Calculated properties

[Ni(C3H4N2)3(H2O)3]²⁺ complex in water, octahedral, triplet, ligand bound by 3 ring N, protonated at ring N ×3; ligand, in any protonation state: imidazole by ωB97M-V/SMD//B3LYP-D4 with no outer waters -> energy of the highest occupied molecular orbital -9.179 eV, LUMO energy (may be a diffuse state) 0.551 eV, continuum solvation energy -692.2 kJ/mol, molecular dipole moment referenced to the center of mass 7.09 D